Simulation summary

* CoPt₃Si₈ in No. 65: PBEsol density of states within about 0.4 eV of the Fermi level 0.186 states/eV per atom
* La₂RhPtGa₆ in No. 38: LDA density of states within about 0.4 eV of the Fermi level 0.526 states/eV per atom
* Ta6C5 in C2/m: r2SCAN density of states within about 0.4 eV of the Fermi level 0.306 states/eV per atom
* Ge₂Si₃C₂ in No. 160, at 6 GPa: optB86b-vdW density of states within about 0.4 eV of the Fermi level 0.157 states/eV per atom